According to r2SCAN, an O atom (bonded to 2 In and 1 Ga; 2.92 Å from the defect) at interstitial H (charge -1; as a hydroxyl; nearest metals In at 2.6 Å, Zn at 2.7 Å, In at 2.7 Å, Ga at 3.0 Å and Ga at 3.1 Å) in InGaZnO4 in a low-density amorphous state at 4.75 g/cm³ (remark: not checked against measurements; a learned potential made the glass; metals trap two of the electrons, and in HSE06 such forms are almost never as stable as charge +1; without the cell's charged background, about 0.2 eV higher per unit of positive charge; with the core hole its sign may differ) has an initial-state contribution to the O 1s binding energy shift from the average over O atoms in the defect-free film of -0.19 eV and an initial-state oxygen 1s core-electron binding energy minus that of the same atom without the defect of -0.13 eV.